Crystal; Symmetry; Case; Functional; Remark; Result; lab value
Hg₃SSeTe; P3m1, #156; biaxial ε_∥ = +1.6%, (0001) plane; PBE0; doubtful: the k-mesh, or the interpolation on it, may be too coarse; computed smallest direct gap 0.659 eV; -
Tl2Pb2CuO6; I4/mmm; -; PBE; -; volume 15.5 Å³/atom; -
hexagonal ZnS; -; biaxial ε_∥ = -1.6%, (0001) plane; PBE; -; computed smallest direct gap 2.097 eV; unstrained ZnS (2H, P63mc): band gap = 3.91 eV (2 K, gap at Gamma)
In₇P₆As; Cm, #8; -; PBEsol; -; lowest optical phonon at the zone centre (negative if imaginary) 47.70 cm⁻¹; -